Calculated properties

Ni₃(PO₄)₂·8H₂O (space group C2/m) was studied in harmonic phonons (r²SCAN+U+rVV10, with PBEsol+U's Born charges), where its lowest q = 0 optical phonon wavenumber at the r2SCAN+U level (negative for an unstable mode) equals 88 cm^-1, its r2SCAN+U maximum zone-center phonon frequency without the nonanalytic correction equals 3506 cm^-1, its lowest vibrational frequency among modes that double the unit cell (r2SCAN with Hubbard U, negative for an unstable mode) equals 56 cm^-1, its imaginary soft-mode frequency from r2SCAN with a Hubbard U correction (most negative value, 0 if none) equals 0 cm^-1, its maximum phonon frequency ω_max calculated with r²SCAN+U equals 3536 cm^-1 and its mean phonon wavenumber at the r²SCAN+U level equals 995 cm^-1.